Calculated properties

According to HSE12s, the (100) surface of Al5NP3As (Imm2) (3.8 Å thin film) has a calculated smallest direct gap of 1.942 eV. According to HISS, the (100) surface of MgCdTe2 (Pmn2_1) (11.4 Å thin film) has a calculated smallest direct gap of 3.144 eV. According to HISS, the (010) surface of Cu2O3 (Fdd2) (8.9 Å thin film) has a calculated smallest direct gap of 2.147 eV. According to HSE06+D3, Hf3S2Se2Te2 (C2) has a calculated smallest direct gap of 1.542 eV.